| Formula | Space group | Method | Average volume per atom [Å3/atom] |
|---|---|---|---|
| HfNiSi$_{4}$ | R$\bar{3}$m, No. 166 | PET-OMAD-S (machine-learned potential) | 15.3 |